First-principles data

We ran transition-state theory on ωB97M-V//r²SCAN+rVV10 on the reaction EtOH → OEt* + H* (by O-H scission, opening one of the surface's Si-Si bonds; EtOH = ethanol) on Si(100)-(2×1), with one H on each dimer atom (1.18 nm² cell, gas at 10 Pa) (remark: r2SCAN+rVV10 missed its lab check on sticking probabilities) and found that its log10(r<sub>net</sub> / s⁻¹) per site at 150 °C, competing reactions neglected is -10.2, its log10(r<sub>net</sub> / s⁻¹) per site at 250 °C, competing reactions neglected is -8.2, its log10(r<sub>net</sub> / s⁻¹) per site at 350 °C, competing reactions neglected is -6.8 and its log10(r<sub>net</sub> / s⁻¹) per site at 450 °C, competing reactions neglected is -5.8.

We ran transition-state theory on rev-vdW-DF2//r²SCAN+rVV10 on the reaction O-H* + HfI4 → O-HfI3* + HI on OH-terminated amorphous SiO<sub>2</sub> (4.1 OH nm⁻²) (in-plane cell area 1.45 nm², pressure of the gas 10 Pa) (remark: this method missed its lab check on sticking probabilities; one patch of a glass that a learned potential made; the adsorbed and transition states count from slightly different forms of the surface; the slab has a lower form) and found that its log10(r<sub>net</sub> / s⁻¹) per site at 150 °C, competing reactions neglected is 4.0, its log10(r<sub>net</sub> / s⁻¹) per site at 250 °C, competing reactions neglected is 3.9, its log10(r<sub>net</sub> / s⁻¹) per site at 350 °C, competing reactions neglected is 3.7 and its log10(r<sub>net</sub> / s⁻¹) per site at 450 °C, competing reactions neglected is 3.4.

We ran transition-state theory on r²SCAN+rVV10 on the reaction [C5H7O2]* + MoCl5 → Cl* + [C5H7O2]MoCl4* at a full inhibitor layer of acetylacetone (enol) (bound by Hacac + OH* → C5H7O2* + H2O; 3.6 per nm²), less one molecule per cell, on amorphous Al2O3 with 7.2 OH per nm² (1.11 nm² cell, gas at 10 Pa) (remark: not checked against measurements; an unconfirmed saddle; one patch of a glass that a learned potential made; the product can fall back, so it assumes a further step that takes 1 s; the slab has a lower form; with estimated vibrations) and found that its log10(r<sub>net</sub> / s⁻¹) per site at 250 °C, competing reactions neglected is -16.0, its log10(r<sub>net</sub> / s⁻¹) per site at 400 °C, competing reactions neglected is -15.9 and its log10(r<sub>net</sub> / s⁻¹) per site at 550 °C, competing reactions neglected is -15.8.

We ran transition-state theory on optB88-vdW//r²SCAN+rVV10 on the reaction [C2H3O2]* + HfCl4 → Cl* + [C2H3O2]HfCl3* at a full inhibitor layer of acetic acid (bound by AcOH → C2H3O2* + ½ H2; 7.2 per nm²) on clean platinum (111) surface (in-plane cell area 1.67 nm², pressure of the gas 10 Pa) (remark: not checked against measurements; an inhibitor lifts off the surface, over an unknown barrier; an unconfirmed saddle; includes a rearrangement of the surface; the product can fall back, so it assumes a further step that takes 1 s; with estimated vibrations) and found that its log10(r<sub>net</sub> / s⁻¹) per site at 150 °C, competing reactions neglected is 4.1, its log10(r<sub>net</sub> / s⁻¹) per site at 250 °C, competing reactions neglected is 1.9 and its log10(r<sub>net</sub> / s⁻¹) per site at 350 °C, competing reactions neglected is -0.4.

We ran transition-state theory on rev-vdW-DF2//r²SCAN+rVV10 on the reaction C2H5O* + H2O → EtOH + OH* at a full inhibitor layer of ethanol (bound by EtOH + OH* → C2H5O* + H2O; 5.9 per nm²) on OH-terminated amorphous HfO<sub>2</sub> (6.7 OH nm⁻²) (in-plane cell area 1.19 nm², pressure of the gas 10 Pa) (remark: r2SCAN+rVV10 missed its lab check on layers' densities and losses; one patch of a glass that a learned potential made; the reference surface relaxed to a lower form) and found that its log10(r<sub>net</sub> / s⁻¹) per site at 150 °C, competing reactions neglected is 3.9, its log10(r<sub>net</sub> / s⁻¹) per site at 250 °C, competing reactions neglected is 3.5, its log10(r<sub>net</sub> / s⁻¹) per site at 350 °C, competing reactions neglected is 3.1 and its log10(r<sub>net</sub> / s⁻¹) per site at 450 °C, competing reactions neglected is 2.9.

We ran transition-state theory on optB88-vdW//r²SCAN+rVV10 on the reaction O-H* + MoO2Cl2 → O-MoO2Cl* + HCl on amorphous WO3 with 4.1 OH per nm² (a model of tungsten's native oxide) (1.46 nm² cell, gas at 10 Pa) (remark: r2SCAN+rVV10 missed its lab check on sticking probabilities; a lower path may exist; one patch of a glass that a learned potential made; other bonds change too) and found that its log10(r<sub>net</sub> / s⁻¹) per site at 150 °C, competing reactions neglected is 2.5, its log10(r<sub>net</sub> / s⁻¹) per site at 250 °C, competing reactions neglected is 1.8, its log10(r<sub>net</sub> / s⁻¹) per site at 350 °C, competing reactions neglected is 1.4 and its log10(r<sub>net</sub> / s⁻¹) per site at 450 °C, competing reactions neglected is 1.1.

When the reaction Ru(tmm)(CO)3 → Ru(tmm)(CO)2* + CO (Ru(tmm)(CO)3 = tricarbonyl(trimethylenemethane)ruthenium) at a full inhibitor layer of aniline (bound by aniline + OH* → C6H6N* + H2O; 3.9 per nm²), less one molecule per cell, on amorphous Ta2O5 with 4.7 OH per nm² (1.27 nm² cell, gas at 10 Pa) is calculated with transition-state theory on rev-vdW-DF2//r²SCAN+rVV10 (remark: not checked against measurements; one patch of a glass that a learned potential made; the slab has a lower form; with estimated vibrations), the log10(r<sub>net</sub> / s⁻¹) per site at 150 °C, competing reactions neglected is -18.7, the log10(r<sub>net</sub> / s⁻¹) per site at 250 °C, competing reactions neglected is -15.3 and the log10(r<sub>net</sub> / s⁻¹) per site at 350 °C, competing reactions neglected is -13.0.

We ran transition-state theory on optB88-vdW//r²SCAN+rVV10 on the reaction Ru(dmbd)(CO)3 → Ru(dmbd)(CO)2* + CO* (Ru(dmbd)(CO)3 = tricarbonyl(2,3-dimethylbutadiene)ruthenium) at a full inhibitor layer of butylphosphonic acid (bound by BuPO3H2 → PC4H10O3* + ½ H2; 5.6 per nm²) on clean TiN (100) facet (in-plane cell area 1.78 nm², pressure of the gas 10 Pa) (remark: not checked against measurements; a surface atom is drawn up, over an unknown barrier; from a constrained structure, not a true saddle; its electronic state is in doubt; the final products' energy is unknown; with estimated vibrations) and found that its log10(r<sub>net</sub> / s⁻¹) per site at 150 °C, competing reactions neglected is -126.8, its log10(r<sub>net</sub> / s⁻¹) per site at 250 °C, competing reactions neglected is -103.1 and its log10(r<sub>net</sub> / s⁻¹) per site at 350 °C, competing reactions neglected is -87.0.

When the reaction Mo(CO)6 → MoC6O6(NH2)* (in which the surface's Si-N bond parts, with what it took from the surface in brackets) at a full inhibitor layer of benzotriazole (bound by benzotriazole + NH2* → C6H4N3* + NH3; 3.4 per nm²), less one molecule per cell, on a-Si<sub>3</sub>N<sub>4</sub> with 4.3 NH<sub>2</sub>/nm² and 4.3 NH/nm² (in-plane cell area 1.16 nm², pressure of the gas 10 Pa) is calculated with transition-state theory on rev-vdW-DF2//r²SCAN+rVV10 (remark: not checked against measurements; from a constrained structure, not a true saddle; its edge-sharing tetrahedra may be unusually reactive; one patch of a glass that a learned potential made; the final products' energy is unknown; the slab has a lower form; with estimated vibrations), the log10(r<sub>net</sub> / s⁻¹) per site at 150 °C, competing reactions neglected is -37.9, the log10(r<sub>net</sub> / s⁻¹) per site at 250 °C, competing reactions neglected is -30.8 and the log10(r<sub>net</sub> / s⁻¹) per site at 350 °C, competing reactions neglected is -25.9.

We ran transition-state theory on ωB97M-V//r²SCAN+rVV10 on the reaction C3H9OSi* + H* → C3H10OSi at a full inhibitor layer of (dimethylamino)trimethylsilane (bound by SiMe3(NMe2) + H* → SiC3H9* + C2H7N; 2.7 per nm²) on a-MoO<sub>3</sub> with 4.1 OH/nm² (Mo native oxide model) (1.46 nm² supercell) (remark: r2SCAN+rVV10 missed its lab check on layers' densities and losses; an approximate top, which may be no true saddle; one patch of a glass that a learned potential made; the loss may only thin the layer; with estimated vibrations) and found that its log10(r<sub>net</sub> / s⁻¹) per site at 150 °C, competing reactions neglected is -0.5, its log10(r<sub>net</sub> / s⁻¹) per site at 250 °C, competing reactions neglected is 2.2, its log10(r<sub>net</sub> / s⁻¹) per site at 350 °C, competing reactions neglected is 4.0 and its log10(r<sub>net</sub> / s⁻¹) per site at 450 °C, competing reactions neglected is 5.3.

When the reaction Hf(NEtMe)4 → Hf(NEtMe)3* + NEtMe* (Hf(NEtMe)4 = tetrakis(ethylmethylamido)hafnium) at a full inhibitor layer of butanethiol (bound by BuSH → C4H9S* + ½ H2; 5.7 per nm²), less one molecule per cell, on clean ruthenium (0001) surface (in-plane cell area 1.57 nm², pressure of the gas 10 Pa) is calculated with transition-state theory on r²SCAN+rVV10 (remark: not checked against measurements; from a constrained structure, not a true saddle; the final products' energy is unknown; with estimated vibrations), the log10(r<sub>net</sub> / s⁻¹) per site at 150 °C, competing reactions neglected is -60.8, the log10(r<sub>net</sub> / s⁻¹) per site at 250 °C, competing reactions neglected is -50.5 and the log10(r<sub>net</sub> / s⁻¹) per site at 350 °C, competing reactions neglected is -43.5.

When the reaction Ru(tmm)(CO)3 → Ru(tmm)(CO)2* + CO* (Ru(tmm)(CO)3 = tricarbonyl(trimethylenemethane)ruthenium) at a full inhibitor layer of benzotriazole (bound by benzotriazole → C6H4N3* + ½ H2; 4.7 per nm²), less one molecule per cell, on clean copper (111) surface (in-plane cell area 1.48 nm², pressure of the gas 10 Pa) is calculated with transition-state theory on optB88-vdW//r²SCAN+rVV10 (remark: not checked against measurements; the inhibitors move aside, over an unknown barrier; the product can fall back, so it assumes a further step that takes 1 s; with estimated vibrations), the log10(r<sub>net</sub> / s⁻¹) per site at 150 °C, competing reactions neglected is -34.2, the log10(r<sub>net</sub> / s⁻¹) per site at 250 °C, competing reactions neglected is -30.2 and the log10(r<sub>net</sub> / s⁻¹) per site at 350 °C, competing reactions neglected is -27.4.

We ran transition-state theory on r²SCAN+rVV10 on the reaction C2H5O* → C2H4 + OH* at a full inhibitor layer of ethanol (bound by EtOH → C2H5O* + ½ H2; 6.7 per nm²) on clean tungsten (110) surface (1.48 nm² supercell) (remark: this method missed its lab check on layers' densities and losses; the loss may only thin the layer; with estimated vibrations) and found that its log10(r<sub>net</sub> / s⁻¹) per site at 150 °C, competing reactions neglected is -6.8, its log10(r<sub>net</sub> / s⁻¹) per site at 250 °C, competing reactions neglected is -2.8, its log10(r<sub>net</sub> / s⁻¹) per site at 350 °C, competing reactions neglected is -0.2 and its log10(r<sub>net</sub> / s⁻¹) per site at 450 °C, competing reactions neglected is 1.7.

When the reaction O-H* + SiMe3(NMe2) → O-SiMe3* + HNMe2 (SiMe3(NMe2) = (dimethylamino)trimethylsilane) on Cu<sub>2</sub>O(100) with 5.6 bridging OH per 100 Å² (model for the native oxide on copper) (in-plane cell area 1.43 nm², pressure of the gas 10 Pa) is calculated with transition-state theory on r²SCAN+rVV10 (remark: this method missed its lab check on sticking probabilities), the log10(r<sub>net</sub> / s⁻¹) per site at 150 °C, competing reactions neglected is -0.5, the log10(r<sub>net</sub> / s⁻¹) per site at 250 °C, competing reactions neglected is -0.8, the log10(r<sub>net</sub> / s⁻¹) per site at 350 °C, competing reactions neglected is -0.9 and the log10(r<sub>net</sub> / s⁻¹) per site at 450 °C, competing reactions neglected is -1.0.

When the reaction [C4H9S]* + Mo(C6H6)2 → [C4H9S]Mo(C6H6)* + C6H6 at a full inhibitor layer of butanethiol (bound by BuSH → C4H9S* + ½ H2; 5.9 per nm²) on bare Mo(110) (1.54 nm² cell, gas at 10 Pa) is calculated with transition-state theory on optB88-vdW//r²SCAN+rVV10 (remark: not checked against measurements; a structure isn't fully relaxed; from a constrained structure, not a true saddle; the final products' energy is unknown; with estimated vibrations), the log10(r<sub>net</sub> / s⁻¹) per site at 150 °C, competing reactions neglected is -77.1, the log10(r<sub>net</sub> / s⁻¹) per site at 250 °C, competing reactions neglected is -62.5 and the log10(r<sub>net</sub> / s⁻¹) per site at 350 °C, competing reactions neglected is -52.6.